First-principles data

At the r²SCAN+rVV10 level, a (111) slab of calcium rhodium arsenide CaRhAs2 in Cmcm, orthorhombic shows a work function Φ of 3.8 eV.
According to r2SCAN, a (011) slab of HfPS in Immm, orthorhombic has a work function Φ of 5.2 eV.
According to r2SCAN, a (210) slab of intermetallic Ti3Sn in Pm-3n, cubic has a work function Φ of 4.0 eV.
According to r2SCAN, the (221) surface of TiPt4Zn3 in Pmma has a work function Φ of 4.8 eV.
At the r2SCAN level, a (011) slab of NOTi4 in P2/m, monoclinic shows a work function Φ of 3.1 eV.
According to r2SCAN, a (201) slab of intermetallic CaPtAl in Pnma, orthorhombic has a work function Φ of 3.4 eV.
According to r2SCAN, the (112) surface of Zr3Ga5 in Cmcm has a work function Φ of 4.4 eV.
According to r2SCAN, a (510) slab of titanium nitride Ti5N2 in C2/c, monoclinic has a work function Φ of 4.1 eV.
At the r2SCAN level, a (31-1) slab of manganese zirconium selenide MnZr2Se4 in C2/m, monoclinic shows a work function Φ of 4.2 eV.
According to r2SCAN, the (110) surface of Sc3TiNi4 in P4/mmm (no spin) has a work function Φ of 3.6 eV.
At the r²SCAN+rVV10 level, a (101) slab of sodium zinc antimonide NaZnSb2 in Pmmn, orthorhombic shows a work function Φ of 3.8 eV.
At the r2SCAN level, a (201) slab of intermetallic Y2Au2In in P4/mbm, tetragonal shows a work function Φ of 3.5 eV.
According to r²SCAN+rVV10, a (100) slab of hafnium nickel arsenide Hf2NiAs in P2_1/m, monoclinic (nonmagnetic calculation) has a work function Φ of 4.3 eV.
According to r2SCAN, the (114) surface of Fe5Ga2Si in I4/mmm has a work function Φ of 4.7 eV.
According to r2SCAN, a (112) slab of intermetallic NiCu3 in Cmmm, orthorhombic has a work function Φ of 4.7 eV.
At the r2SCAN level, a (110) slab of B2 CdSr shows a work function Φ of 2.8 eV.